formula, space group, system, theory, remark, result
Rh, Fm-3m, "step along [011] on the (100) surface, unreconstructed, one layer high", LDA on rescaled PBEsol geometries, the same calculation in r2SCAN+rVV10 missed its lab check, formation energy per unit step length extrapolated to the non-interacting step limit from terrace widths between 4.0 and 14.7 Å 89.2 meV/Å
Al, "Fm-3m, cubic", "type-B ledge (close-packed, with a triangular microfacet as its riser) on the (111)-oriented surface, unreconstructed, monatomic height", r²SCAN+rVV10 on rescaled PBEsol geometries, this method missed its lab check, formation energy per unit step length extrapolated to the non-interacting step limit from terrace widths between 5.7 and 15.6 Å 98.0 meV/Å